| Compound | Symmetry | System | experimental value | Method | Remark | Net magnetic moment [μB/atom] |
|---|---|---|---|---|---|---|
| AuNi$_2$IO$_6$ | R3 | on the lattice of AgNi2IO6 | - | vdW-DF2 | doubtful: the cells may be in different spin or electronic states, so their differences needn't come from the stated change | 0.2 |
| Fe$_3$InCd$_2$ | P4/mmm | - | - | TASK | - | 1.4 |
| CoPt$_2$Ni$_5$ | Cmmm | - | - | r2SCAN | - | 0.8 |
| MnSe2 | P-3m1 | - | MnSe2 (P-3m1): saturation moment per atom = 1.3 μB (monolayer, film, approximate, MBE-grown on GaSe-seeded GaAs) | LDA+SOC | - | 0.9 |
| Y$_2$Mn$_3$OsSi$_4$ | P-4m2 | - | - | LDA | - | 0.6 |
| CrSn2 | P6222 | - | - | optB88-vdW+SOC | - | 1.1 |
| Fe$_7$Co$_2$ | P-3m1 | - | - | r2SCAN | - | 2.5 |
| B19 TiAu martensite | - | +0.75% uniaxial strain along [010] | - | LDA (VWN) | - | 0.2 |
| FePtO3 | Cmmm | - | - | HSE06 | - | 0.6 |
| Li$_3$NpSe$_4$ | Fmmm | - | - | PBEsol+SOC | - | 0.2 |
| MnPtTe | R3m | -0.5% uniaxial strain along [1-100] | - | r2SCAN | - | 0.0 |
| β-H$_2$CoO$_2$ | - | - | - | rev-vdW-DF2 | - | 0.6 |